DFT results

SrNi2Ge2 in #139 was studied in RPBE, where its density of states within about 0.2 eV of the Fermi level equals 0.628 states/eV per atom.